Computed values

HSE06 on r²SCAN geometries run on amorphous InGaZnO_x (In/Ga/Zn molar ratio 1/1/2), Ga atom (with a share of the trapped electrons; neighbours O at 1.84, 1.90 and 2.03 Å; nearest metal Zn at 2.56 Å; 1.59 Å from the defect) at an O vacancy (charge 0; the missing O was bonded to 2 In, 1 Ga and 1 Zn; nearest metals Ga at 1.6 Å, In at 1.9 Å, Zn at 2.3 Å, In at 2.7 Å and Ga at 3.0 Å) (remark: such values missed their lab check; a learned potential made the glass; includes a lasting rearrangement of the glass) finished: quadrupole coupling C_Q of ⁷¹Ga = 23.6 MHz, field-gradient asymmetry η = 0.65
DD-PBE0 on HSE06 geometries run on AlN, Be_Al-Si_Al, charge +1, spin 1/2, about Cs symmetry, nucleus: Al with 4 N at 1.89 to 1.90 Å, 2.84 Å from the atom with the most spin finished: quadrupole coupling eQVzz/h of ²⁷Al = 1.28 MHz, net spin on the atom (in its Voronoi cell) = -0.003 electrons
hybrid DFT (HSE06) run on anatase TiO2 (space group I41/amd), F on O's site next to Y on Ti's site, charge +1, spin 1/2, about C2v symmetry, nucleus: F with 2 Ti at 2.16 to 2.18 Å and 1 Y at 2.22 Å, part of the defect, 4.55 Å from the atom with the most spin (remark: a lower, rearranged state exists; in a test radical the isotropic part was over 25% off the all-electron value) finished: principal ¹⁹F hyperfine value (smallest in size) = -3.53 MHz, principal ¹⁹F hyperfine value (middle in size) = -3.67 MHz, principal ¹⁹F hyperfine value (largest in size) = -3.91 MHz, core-polarization part of the isotropic ¹⁹F hyperfine coupling = 0.58 MHz
RPBE on r²SCAN geometries run on TiRu (space group Pm-3m), Ir diffusion via vacancies, occupying the Ru lattice site, associated with a missing Ru atom (remark: not checked against measurements; an upper bound; activation energies built on it missed their lab check) finished: migration barrier (in all three dimensions) = 4.36 eV, top of the highest hop in which the guest moves (above the lowest guest-vacancy pair) = 3.72 eV
DFT (r2SCAN) run on antipolar orthorhombic (Pbca) ZrO2 with Al on 12.5% of the cation sites and compensating vacancies on 3.12% of the O sites, clamped to the polar phase's (001) plane at 0% biaxial strain, in its own lowest orientation, one quasi-random Zr28Al4O62 cell (remark: not checked against measurements) finished: calculated band gap (counting any defect levels) = 3.86 eV
r²SCAN+rVV10 on rescaled r²SCAN geometries run on Ti2AlN (space group P63/mmc), interstitial B, most stable site, B next to 3 Al and 6 Ti, B taken from B2H6 with release of H2 (remark: not checked against measurements) finished: solution energy (without zero-point energy) = 0.80 eV, solution energy (with zero-point energy from r2SCAN) = 0.44 eV
rev-vdW-DF2 run on Q³ α-cristobalite SiO2(101) surface (4.9 SiOH nm⁻²), band of the Si-O stretch of OH bonded to Si (mixed with the bend of OH bonded to Si; motion of the slab's own bonds; the higher in wavenumber of 2 such; 5 modes per cell) at the reacting site after the step O-MoOCl3* + H → O-MoOCl2* + HCl (earlier: MoOCl4 binds at O-H and loses Cl as HCl), computational cell 1.6 nm² in area (remark: the product may have lower forms) finished: mean length of the stretching bonds = 1.641 Å
DFT (r2SCAN) run on Al-substituted cubic ZnS (F-43m) ([Al] = 1.6×10²¹ cm⁻³, 6.25% of Zn sites), neutral dopants on a regular lattice, r2SCAN cell of the dopant-free crystal, SOC off (remark: not checked against measurements) finished: band velocity relative to the undoped band's (corrected for the array's band folding, at the Fermi surface) = 0.98, spectral weight kept by the unfolded band (at the Fermi surface) = 96 %, share of the band on Al (at the Fermi surface) = 3.9 %, share of the band on the replaced atom before doping (at the Fermi surface) = 2.9 %
r²SCAN molecular dynamics run on restructured form of amorphous InGaZnO4 with OH, recoil ejection of H from the surface, PKA: outermost H with 1 H–O bond to the surface, E_PKA = 6.049 eV, direction: outward normal, cell: 1.16 nm², temperature: 0 K, one trajectory (remark: a learned potential made the glass) finished: rise of the H (at 1.67 fs) = 0.53 Å, rise of the H (at 3.85 fs) = 1.03 Å, rise of the H (at 7.53 fs) = 1.52 Å, rise of the H (at 15.1 fs) = 2.04 Å
r²SCAN on r²SCAN+rVV10 geometries run on pristine Ta(110), C atom (in C6H14NSi; bonded to H, N and 2 C; one of 2 alike) of reacted SiH3(NiPr2) (split into C6H14NSi (on Ta) and 3 × H (on Ta)), adsorbed at an areal density of 0.81/nm² (remark: other products may be lower; a charge-transfer final state, so the main line may lie higher) finished: Bader charge of C (with the core hole, counting its charge) = -0.72 e, adsorbate's gain of Bader electrons with the core hole (which overstates the charge transfer) = 0.62
optB88-vdW//rev-vdW-DF2 run on OCHCC(O)O adsorbed on Ir(100) (remark: the same calculation in rev-vdW-DF2 missed its lab check) finished: formation energy (against H2O(g), CH4(g) and H2(g)) = 3.55 eV
DFT (r2SCAN) run on Ga2O3 in the amorphous phase, O atom (bonded to 3 Ga; 3.04 Å from the defect) at interstitial H (charge -1; as H on metal; nearest metals Ga at 1.5 Å, Ga at 2.4 Å, Ga at 3.1 Å, Ga at 3.2 Å and Ga at 3.3 Å) (remark: not checked against measurements; a learned potential made the glass; usually not the lowest form at this charge; without the cell's charged background, about 0.2 eV higher per unit of positive charge; with the core hole its sign may differ) finished: initial-state O 1s binding-energy shift (relative to its element's mean in the defect-free film) = 0.04 eV, initial-state O 1s binding-energy shift (relative to the same atom without the defect) = -0.20 eV
DFT (r2SCAN) run on amorphous InGaZnO_x (In/Ga/Zn molar ratio 3/1/1), In atom (bonded to 5 O at 2.10 to 2.17 Å), quenched, defect-free, sample ID 5 (remark: such values missed their lab check, which had only other elements; a learned potential made the glass) finished: quadrupole coupling C_Q of ¹¹⁵In = 208 MHz, field-gradient asymmetry η = 0.11
r²SCAN with HSE06 band edges run on Al7BN8 (space group Cm), Si_i, atomically ordered alloy (remark: a lower state may be missing; the guest may have taken a host atom's site; an unsure finite-size correction; such peaks were too low in GaN) finished: emission peak if radiative (electron capture at charge +4) = 1.62 eV
r²SCAN+rVV10 run on free-standing (11-20) film of hexagonal La2O3, space group P-3m1, 8 cation layers thick, indexed with a = 3.9 Å, b = 3.9 Å, c = 6.1 Å, coverage of 4 H2O per 41 Å² on each surface (remark: not checked against measurements; some molecules are loosely bound and turn easily; sensitive to the arrangement of H) finished: mean bond length in cation layer 1 (counted from the face with the higher vacuum level) = 2.448 Å, mean bond length in cation layer 2 (counted from the face with the higher vacuum level) = 2.443 Å, mean bond length in cation layer 3 (counted from the face with the higher vacuum level) = 2.446 Å, mean bond length in cation layer 4 (counted from the face with the higher vacuum level) = 2.451 Å, mean bond length in cation layer 5 (counted from the face with the higher vacuum level) = 2.452 Å, mean bond length in cation layer 6 (counted from the face with the higher vacuum level) = 2.445 Å
PBEsol ΔSCF on r²SCAN+rVV10 geometries run on Al2O3(0001) (α phase, clean surface), surface Al atom (bonded to 3 O, and to I of the adsorbate; 0.2 Å above the adsorbate-free surface's top heavy atom) beside intact adsorbed HI, adsorbed at an areal density of 0.73/nm² (remark: its lab check passed, but had no case like this; at best metastable, as a reacted form is lower) finished: core-level Al 2p3/2 binding-energy shift (relative to the substrate's own line) = 0.09 eV